DFT results

crystal, space group, method, result, experimental value
SrMn₂Ge, I4/mmm, DFT (r2SCAN), density 5.11 g/cm³; energy above competing phases 39 meV/atom; cohesive energy 3.42 eV/atom; states at Fermi level 0.38 per eV per atom, -
In₂O, P-3m1, r2SCAN+U, density 6.61 g/cm³; states at Fermi level 0.203 per eV per atom, In2O (phase not stated): density 6.99 g/cm³
NbNF₂, P2₁/c, r2SCAN+rVV10, density 4.78 g/cm³; energy above competing phases -16 meV/atom; cohesive energy 5.82 eV/atom, -
Pt₂GaSe₅F, P2₁/m, r2SCAN+rVV10, density 7.58 g/cm³; energy above competing phases 45 meV/atom; cohesive energy 4.11 eV/atom, -